First-principles data

Compound	Space group	Functional	Formation energy [eV/atom]
Hf₃VAl₂C₂	P3m1, no. 156	PET-OMat-S (machine-learned potential)	-0.63